Calculated properties

When the (010) facet of TiVSi₄ (Amm2) (t_film = 5.2 Å) is calculated with GGA-PBE, the near-Fermi-level density of states (DOS, window half-width ≈ 0.2 eV) is 0.769 states/eV per atom.
When GaSbTe3 (R3m) is calculated with PBEsol+D3, the near-Fermi-level density of states (DOS, window half-width ≈ 0.2 eV) is 0.332 states/eV per atom.
We ran GGA-PBE on TiTaAl₄ (Amm2) and found that its near-Fermi-level density of states (DOS, window half-width ≈ 0.2 eV) is 0.426 states/eV per atom.
We ran GGA-PBE on the (111) facet of Au₃Cu (Pm-3m) (t_film = 11.5 Å) (remark: doubtful: the k-mesh, or the interpolation on it, may be too coarse) and found that its near-Fermi-level density of states (DOS, window half-width ≈ 0.2 eV) is 0.392 states/eV per atom.